4H-SiC, tantalum interstitial, 4H polytype, charge 0, spin 1/2, about C3v symmetry, nucleus: Si with 4 C at 1.87 to 1.89 Å, 3.68 Å from the atom with the most spin, mean of 3 alike by HSE06 (remark: the isotropic part lacks core polarization) → isotropic ²⁹Si hyperfine coupling a -8.82 MHz, axial ²⁹Si hyperfine coupling b (A∥ = a + 2b) -0.91 MHz
chlorine adatom on the (110) face of RhAl with both aluminum and rhodium in the terminating layer by optB88-vdW//rev-vdW-DF2 (remark: the same calculation in rev-vdW-DF2 missed its lab check) → adsorption energy (negative if bound) -3.50 eV, formation energy (against HCl(g) and H2(g)) -1.30 eV
BSG oxide with a 4:15 B-to-Si atomic ratio (simulation cell Si30B8O72), reaction Si-O + H2O → Si-OH + H-O of one molecule with one Si-O bond, at one 1.62 Å bond picked as typical, with the attacked Si bonded to 4 O, and the leaving O to 2 Si at an angle of 136° to the bond by r2SCAN+rVV10 (remark: the glass is a bond-switching model; the highest of 2 saddles; rough, as the saddle's unstable mode wasn't resolved) → zero-point correction to the transition-state energy (relative to the free gas and the empty glass) 0.08 eV
molybdenite (MoS2) (P6_3/mmc, No. 194), silver substitutional on molybdenum by r2SCAN+rVV10 with HSE06 band edges → zero phonon line (electron capture at charge 0) 0.84 eV, relaxation energy (electron capture at charge 0) 0.03 eV, emission width at 300 K (electron capture at charge 0) 0.10 eV
cubic Sc2O3 (Ia-3), F on O's site, in its lowest form at each charge by DD-r2SCAN (remark: the supercell may bias an open shell's anisotropy; not checked against measurements) → slope of the formation energy with tensile biaxial strain in the (001) plane (charge 0, minimum over orientations) -57 meV/%, slope of the formation energy with tensile biaxial strain in the (001) plane (charge 0, maximum over orientations) -43 meV/%, slope of the formation energy with tensile strain under uniaxial stress along [110] (charge 0, minimum over orientations) -25 meV/%, slope of the formation energy with tensile strain under uniaxial stress along [110] (charge 0, maximum over orientations) -8 meV/%
the aqueous cleavage of the In-Sb bond of In(OH)2(H2O)-SbH2 (a cluster model of InSb) by OH⁻, 3 further explicit waters, etchant at 1 mol/L, hydrolysis by ωB97M-V/SMD//B3LYP-D4 (remark: this method missed its lab check; the metal has fewer neighbors than in many solids, so may react far more easily than its film; the metal may hold too few waters; ωB97M-V's barriers on metals are below measured ones) → Gibbs energy barrier at 25 °C (largest rise from the reactants or any minimum reached first) 124.1 kJ/mol, log10 of the Eyring rate per bond in s⁻¹ (25 °C, 1 mol/L of etchant) -8.9
the gas-phase dissociative electron attachment e⁻ + Bi(OH)2 → Bi(OH)⁻ + OH by CCSD(T)//ωB97X-D3(BJ) (remark: not checked against measurements) → thermochemical threshold energy at 0 K 1.58 eV
amorphous In-Ga-Zn-O (In:Ga:Zn = 3:2:1), In atom (neighbours O at 2.04, 2.05, 2.12 and 2.34 Å; nearest metal Ga at 3.15 Å; 2.19 Å from the defect) at an O vacancy (charge +1; the missing O was bonded to 2 In and 2 Ga; nearest metals Ga at 1.8 Å, Ga at 1.9 Å, In at 2.2 Å, In at 2.4 Å and Ga at 3.5 Å) by LAK on r2SCAN geometries (remark: not checked against measurements; a learned potential made the glass; the isotropic part lacks core polarization; this form is never the stable one in HSE06) → isotropic ¹¹⁵In hyperfine coupling -47.4 MHz, principal ¹¹⁵In hyperfine value (smallest in size) -41.8 MHz, principal ¹¹⁵In hyperfine value (middle in size) -50.0 MHz, principal ¹¹⁵In hyperfine value (largest in size) -50.4 MHz
gas-phase reaction Co(allyl)(CO)3 → Co(allyl)(CO)2 + CO by a collision-limit estimate on PBE0-D3(BJ) (remark: not checked against measurements) → log10 of an upper bound on the high-pressure rate constant in s⁻¹ (200 °C) 6.7, log10 of an upper bound on the high-pressure rate constant in s⁻¹ (300 °C) 8.7, log10 of an upper bound on the high-pressure rate constant in s⁻¹ (400 °C) 10.0
SiGe (F-43m) at a substitutional Tl doping level of 3.7×10²⁰ cm⁻³ (Ge-site dopant fraction x = 1.56%), ordered alloy, periodic array of neutral dopants, at the undoped r2SCAN lattice, no spin-orbit coupling by r²SCAN (remark: not checked against measurements) → Fermi level below the valence band edge 0.183 eV, Fermi level below the conduction band edge 0.851 eV
SiH2(NMe2)2 adsorbed on amorphous SiO2 with 4.1 OH per nm², coverage 0.69 per nm², intact by r2SCAN+rVV10 (remark: one small patch, and a learned potential made the glass; the surface is metastable, as it has a lower form) → deformation energy of the surface 0.31 eV, deformation energy of the adsorbate 0.22 eV, interaction energy of the deformed adsorbate and surface -1.56 eV, nonlocal dispersion term of the adsorption energy -0.43 eV
zinc-blende GaAs, antisite gallium on the arsenic sublattice, charge -1, spin 1/2, about C3v symmetry, nucleus: Ga with 4 Ga at 2.38 to 2.55 Å, part of the defect and with the most spin by HSE06 (remark: the isotropic part lacks core polarization) → principal ⁶⁹Ga hyperfine value (smallest in size) 76.2 MHz, principal ⁶⁹Ga hyperfine value (middle in size) -135 MHz, principal ⁶⁹Ga hyperfine value (largest in size) -135 MHz
chlorine at the coincidence-lattice interface of rhodium (111) with the (0001) face of β-phase Si3N4, one solute atom per 1.56 nm², matched at 25:3 surface cells, rotated by 30°, Si3N4 strained by 2% and 2% by PBEsol (remark: not checked against measurements; an idealized interface, with no sites tried inside the Si3N4) → segregation energy from a substitutional site in bulk Rh (negative if bound) (most stable site) -2.23 eV
gaseous OsBr3⁻, quintet, anion of: osmium tribromide by B2GP-PLYP-D3(BJ)//ωB97X-D3(BJ) → electronic energy of the triplet relative to the quintet 0.51 eV
gaseous MoMeCl3, name: trichloro(methyl)molybdenum by ωB97M-V//ωB97X-D3(BJ) → change in the cation's energy on relaxing from the neutral's geometry -0.22 eV, change in the anion's energy on relaxing from the neutral's geometry -0.79 eV
W_Ti at the 180° domain wall parallel to (100) in the tetragonal phase of BaTiO3, with a and b clamped to SrTiO3, charge +2, defect at (0.5, 0.5, 0.5) of the non-polar parent's cell, one defect per 65 Å² of wall by HSE06 on r2SCAN+rVV10 geometries (remark: not checked against measurements; uncorrected for its images' field, which can attract the wall) → binding energy to the wall (positive if they attract) 0.002 eV, size of its energy difference between the two domains 0.000 eV